DFT results

crystal & space group & functional & result \\
\hline
PdSnTe3 & No. 12 & r2SCAN+rVV10 & mean Bader basin volume (Pd) 23.8 Å³; mean Bader basin volume (Sn) 25.5 Å³; mean Bader basin volume (Te) 37.9 Å³ \\
AgBiZnF6 & P-31c & r²SCAN & mean Bader basin volume (Ag) 20.8 Å³; mean Bader basin volume (Bi) 18.4 Å³; mean Bader basin volume (Zn) 8.7 Å³; mean Bader basin volume (F) 15.0 Å³ \\
Ti3Mn2Ga & No. 123 & r²SCAN & mean Bader basin volume (Ti) 10.3 Å³; mean Bader basin volume (Mn) 16.8 Å³; mean Bader basin volume (Ga) 18.9 Å³ \\
indium & No. 142 & r²SCAN & mean Bader basin volume (In) 27.3 Å³ \\